Calculated properties

CCSD(T)//ωB97X-D3(BJ) run on vapor-phase oxidative addition (OA) step MoCl₄ + H₂S → MoH(SH)Cl₄ (remark: the same calculation in ωB97M-V missed its lab check on activation energies; its basis overbinds saddles with such heavy atoms, so the barrier is probably too low) finished: 298 K activation enthalpy for the singlet channel measured from the separated-reactant asymptote = 98.3 kJ mol⁻¹
r2SCAN-D4//ωB97X-D3(BJ) run on vapor-phase oxidative addition (OA) step Pt(CH₃)₂(CO) + CH₃CH₂I → Pt(C₂H₅)(CH₃)₂I(CO) (remark: the same calculation in ωB97M-V missed its lab check on activation energies; backside and radical paths weren't searched) finished: 298 K activation enthalpy for the singlet channel measured from the separated-reactant asymptote = 20.5 kJ mol⁻¹
ωB97M-V//ωB97X-D3(BJ) run on gas-phase protolysis TaH2(CH3O)Cp2 + CH3OH → TaH(CH3O)2Cp2 + H2 (remark: this method missed its lab check on activation energies; part of the path wasn't followed, so the barrier may be higher) finished: 298 K activation enthalpy for the singlet channel measured from the separated-reactant asymptote = 85.5 kJ mol⁻¹
r2SCAN-D4//ωB97X-D3(BJ) run on gas-phase ligand-exchange reaction Ga(CH₃)₃ + BBr₃ → Ga(CH₃)₂Br + BBr₂CH₃ (remark: not checked against measurements) finished: 298 K activation enthalpy for the singlet channel measured from the separated-reactant asymptote = 15.0 kJ mol⁻¹
r2SCAN-D4//ωB97X-D3(BJ) run on gas-phase oxygen transfer Rh(Me-amd)(CO)2 + N2O → RhO(Me-amd)(CO)2 + N2, Me-amd: N,N'-dimethylacetamidinate (remark: the same calculation in ωB97M-V missed its lab check on activation energies; part of the path wasn't followed, so the barrier may be higher; a far lower saddle may exist) finished: 298 K activation enthalpy for the singlet channel measured from the separated-reactant asymptote = 155.5 kJ mol⁻¹
PBE0-D3(BJ)//ωB97X-D3(BJ) run on gas-phase ligand exchange Cu(dmap)2 + Al(CH3)3 → Cu(dmap)(CH3) + Al(dmap)(CH3)2, dmap: 1-dimethylamino-2-propoxide (remark: not checked against measurements) finished: activation enthalpy ΔH‡ at 298 K for the doublet pathway from isolated reactants = -59.1 kJ mol⁻¹
r2SCAN-D4//ωB97X-D3(BJ) (ωB97X-V for some structures) run on the gas-phase ligand exchange WH2(O)F2 + SiH4 → WH3(O)F + SiH3F (remark: not checked against measurements) finished: 298 K activation enthalpy for the singlet channel measured from the separated-reactant asymptote = 35.6 kJ mol⁻¹
r2SCAN-D4//ωB97X-D3(BJ) run on the gas-phase insertion SiCl(CH3)3 + SiF2 → CH3SiCl(CH3)SiF2CH3 (remark: the same calculation in ωB97M-V missed its lab check on activation energies) finished: 298 K activation enthalpy for the singlet channel measured from the separated-reactant asymptote = 118.0 kJ mol⁻¹
PBE0-D3(BJ)//ωB97X-D3(BJ) run on the gas-phase abstraction HfF4 + GeH3 → HfF3 + GeH3F (remark: the same calculation in ωB97M-V missed its lab check on activation energies; the saddle lies below the separated products; strong spin-orbit coupling is left out) finished: activation enthalpy ΔH‡ at 298 K for the doublet pathway from isolated reactants = 84.7 kJ mol⁻¹
r2SCAN-D4//ωB97X-D3(BJ) run on formation of IrH(Me-amd)(OH)(CO) from Ir(Me-amd)(CO) and H₂O by gas-phase oxidative addition, Me-amd: N,N'-dimethylacetamidinate (remark: the same calculation in ωB97M-V missed its lab check on activation energies) finished: 298 K activation enthalpy for the singlet channel measured from the separated-reactant asymptote = -62.9 kJ mol⁻¹
PBE0-D3(BJ)//ωB97X-D3(BJ) run on gas-phase ligand exchange via proton transfer TiF₄ + CH₃C(O)OH → Ti(CH₃C(O)O)F₃ + HF (remark: the same calculation in ωB97M-V missed its lab check on activation energies; the saddle lies below the separated products) finished: 298 K activation enthalpy for the singlet channel measured from the separated-reactant asymptote = 19.4 kJ mol⁻¹
r2SCAN-D4//ωB97X-D3(BJ) run on the gas-phase oxidative addition RhCl(CO) + PH3 → RhH(PH2)Cl(CO) (remark: the same calculation in ωB97M-V missed its lab check on activation energies) finished: enthalpy of activation at 298 K (triplet pathway, from separated reactants) = -51.8 kJ mol⁻¹
PBE0-D3(BJ)//ωB97X-D3(BJ) run on gas-phase conversion of SiF₃I to SiF₂I₂ via protonolysis by HI with release of HF (remark: the same calculation in ωB97M-V missed its lab check on activation energies) finished: 298 K activation enthalpy for the singlet channel measured from the separated-reactant asymptote = 159.5 kJ mol⁻¹
ωB97M-V//ωB97X-D3(BJ) (ωB97X-V for some structures) run on gas-phase oxidative addition Ru(cymene) + HBr → RuH(cymene)Br, cymene: p-cymene (remark: this method missed its lab check on activation energies; spin-contaminated) finished: 298 K activation enthalpy for the singlet channel measured from the separated-reactant asymptote = -20.0 kJ mol⁻¹
r2SCAN-D4//ωB97X-D3(BJ) run on gas-phase abstraction Rh(MeCp)(chd) + CH3 → Rh(cyclo[C(CH2)CHCHCHCH])(chd) + CH4, chd: 1,3-cyclohexadiene (remark: the same calculation in ωB97M-V missed its lab check on activation energies) finished: activation enthalpy ΔH‡ at 298 K for the doublet pathway from isolated reactants = 27.1 kJ mol⁻¹
r2SCAN-D4//ωB97X-D3(BJ) run on the gas-phase oxygen transfer Cu(hfac) + N2O → CuO(hfac) + N2, hfac: hexafluoroacetylacetonate (remark: the same calculation in ωB97M-V missed its lab check on activation energies; spin-contaminated; part of the path wasn't followed, so the barrier may be higher; a far lower saddle may exist) finished: 298 K activation enthalpy for the singlet channel measured from the separated-reactant asymptote = 32.2 kJ mol⁻¹
ωB97M-V//ωB97X-D3(BJ) run on gas-phase conversion of AlH(CH₃)₂ to AlH(CH₃)(PH₂) via protonolysis by PH₃ with release of CH₄ (remark: this method missed its lab check on activation energies) finished: 298 K activation enthalpy for the singlet channel measured from the separated-reactant asymptote = 92.5 kJ mol⁻¹
CCSD(T)//ωB97X-D3(BJ) run on the gas-phase ligand exchange CuCl + GeH4 → CuH + GeH3Cl (remark: not checked against measurements; the saddle lies below the separated products; its basis overbinds saddles with such heavy atoms, so the barrier is probably too low) finished: 298 K activation enthalpy for the singlet channel measured from the separated-reactant asymptote = 6.0 kJ mol⁻¹
r2SCAN-D4//ωB97X-D3(BJ) run on the gas-phase abstraction Zr(N(CH3)2)4 + H → Zr(CH3NCH2)(N(CH3)2)3 + H2 (remark: the same calculation in ωB97M-V missed its lab check on activation energies) finished: activation enthalpy ΔH‡ at 298 K for the doublet pathway from isolated reactants = -21.9 kJ mol⁻¹
ωB97M-V//ωB97X-D3(BJ) run on vapor-phase oxidative addition (OA) step RhCl(CO)₂ + PH₃ → RhH(PH₂)Cl(CO)₂ (remark: this method missed its lab check on activation energies) finished: 298 K activation enthalpy for the singlet channel measured from the separated-reactant asymptote = -39.5 kJ mol⁻¹
CCSD(T)//ωB97X-D3(BJ) run on the gas-phase ligand exchange HfCl4 + GeH4 → HfHCl3 + GeH3Cl (remark: not checked against measurements; its basis overbinds saddles with such heavy atoms, so the barrier is probably too low) finished: 298 K activation enthalpy for the singlet channel measured from the separated-reactant asymptote = 145.0 kJ mol⁻¹
PBE0-D3(BJ)//ωB97X-D3(BJ) run on gas-phase protolysis SiH3N(CH3)2 + (CH3)2NNH2 → SiH2(N(CH3)2)(NHN(CH3)2) + H2 (remark: the same calculation in ωB97M-V missed its lab check on activation energies) finished: 298 K activation enthalpy for the singlet channel measured from the separated-reactant asymptote = 125.9 kJ mol⁻¹
r2SCAN-D4//ωB97X-D3(BJ) run on the gas-phase abstraction Ni(tmeda)Cl2 + F → Ni(CH3N(CH3)CH2CHN(CH3)CH3)Cl2 + HF, tmeda: tetramethylethylenediamine (remark: the same calculation in ωB97M-V missed its lab check on activation energies; spin-contaminated; part of the path wasn't followed, so the barrier may be higher) finished: activation enthalpy ΔH‡ at 298 K for the doublet pathway from isolated reactants = -146.3 kJ mol⁻¹
PW6B95-D3(BJ)//ωB97X-D3(BJ) run on gas-phase abstraction Rh(EtCp)(cod) + H → Rh(cyclo[CH2CH2CHCHCH2CHCHCH])(EtCp) + H2, cod: 1,5-cyclooctadiene (remark: the same calculation in ωB97M-V missed its lab check on activation energies) finished: activation enthalpy ΔH‡ at 298 K for the doublet pathway from isolated reactants = 2.5 kJ mol⁻¹
PW6B95-D3(BJ)//ωB97X-D3(BJ) run on gas-phase silylation MoHCp(CO)3 + SiH4 → MoH(SiH3)(CO)3 + CpH (remark: not checked against measurements; the saddle lies below the separated products; a lower saddle may exist) finished: 298 K activation enthalpy for the singlet channel measured from the separated-reactant asymptote = 204.2 kJ mol⁻¹
ωB97M-V//ωB97X-D3(BJ) run on gas-phase ligand-exchange reaction WH₂Cl₃ + SiH₄ → WH₃Cl₂ + SiH₃Cl (remark: not checked against measurements; a structure keeps a stray imaginary mode; strong spin-orbit coupling is left out) finished: activation enthalpy ΔH‡ at 298 K for the doublet pathway from isolated reactants = 53.1 kJ mol⁻¹
ωB97M-V//ωB97X-D3(BJ) run on gas-phase ligand exchange Ni(CH2CHCH2)Cp + In(CH3)3 → Ni(CH3)Cp + In(CH2CHCH2)(CH3)2 (remark: not checked against measurements; the saddle lies below the separated products; part of the path wasn't followed, so the barrier may be higher) finished: 298 K activation enthalpy for the singlet channel measured from the separated-reactant asymptote = 64.9 kJ mol⁻¹
PBE0-D3(BJ)//ωB97X-D3(BJ) run on the gas-phase protolysis Ru(MeCp)2 + HCOOH → Ru(HCOO)(MeCp) + MeCpH, MeCpH: 1-methylcyclopentadiene (remark: the same calculation in ωB97M-V missed its lab check on activation energies; the saddle lies below the separated products) finished: 298 K activation enthalpy for the singlet channel measured from the separated-reactant asymptote = 170.8 kJ mol⁻¹
CCSD(T)//ωB97X-D3(BJ) run on gas-phase conversion of MoO₂I₂ to MoO₂(OOH)I via protonolysis by H₂O₂ with release of HI (remark: the same calculation in ωB97M-V missed its lab check on activation energies; its basis overbinds saddles with such heavy atoms, so the barrier is probably too low) finished: 298 K activation enthalpy for the singlet channel measured from the separated-reactant asymptote = 42.4 kJ mol⁻¹
CCSD(T)//ωB97X-D3(BJ) run on the gas-phase protolysis GeH3OH + H2O → GeH2(OH)2 + H2 (remark: the same calculation in ωB97M-V missed its lab check on activation energies; its basis overbinds saddles with such heavy atoms, so the barrier is probably too low) finished: 298 K activation enthalpy for the singlet channel measured from the separated-reactant asymptote = 167.4 kJ mol⁻¹
ωB97M-V//ωB97X-D3(BJ) run on gas-phase ligand exchange via proton transfer HfCl₄ + CH₃C(O)OH → Hf(CH₃C(O)O)Cl₃ + HCl (remark: this method missed its lab check on activation energies) finished: 298 K activation enthalpy for the singlet channel measured from the separated-reactant asymptote = -13.1 kJ mol⁻¹
ωB97M-V//ωB97X-D3(BJ) run on gas-phase conversion of SiH(CH₃)₃ to Si(CH₃)₃(OCH₂CH₃) via protonolysis by CH₃CH₂OH with release of H₂ (remark: this method missed its lab check on activation energies) finished: 298 K activation enthalpy for the singlet channel measured from the separated-reactant asymptote = 136.8 kJ mol⁻¹